{"compound": "Na2Mg(SeO4)2·2H2O", "space_group": "P-1", "method": "DFT (r2SCAN)", "quadrupole coupling size (Mg) [MHz]": 6.69, "highest NQR line (Mg) [MHz]": 1.91, "field gradient Vzz (Se) [×10²¹ V/m²]": -2.96, "field gradient's asymmetry (Se)": 0.34}
{"compound": "Ni2SiP", "space_group": "Pmmn", "method": "DFT (r2SCAN)", "plasma frequency [eV]": 5.81, "rms Fermi velocity [×10⁵ m/s]": 5.08, "resistivity times mean free path [×10⁻¹⁶ Ω m²]": 8.87, "lowest plasma frequency [eV]": 5.23, "highest plasma frequency [eV]": 6.63, "resistivity times mean free path along best axis [×10⁻¹⁶ Ω m²]": 7.14}
{"compound": "Zr3Au4Zn4", "space_group": "Immm", "method": "DFT (r2SCAN)", "states at Fermi level with spin-orbit coupling [per eV per atom]": 0.47}
{"compound": "UBr2Cl", "space_group": "Cmcm", "method": "r2SCAN+rVV10", "electrons per atom (filled shells, U 6d)": 1.7, "electrons per atom (filled shells, U 5f)": 3.2, "band centre from the valence band top (filled shells, U 5f) [eV]": -0.44, "electrons per atom (filled shells, Br 4p)": 5.2, "band centre from the valence band top (filled shells, Br 4p) [eV]": -4.35, "electrons per atom (filled shells, Cl 3p)": 5.3}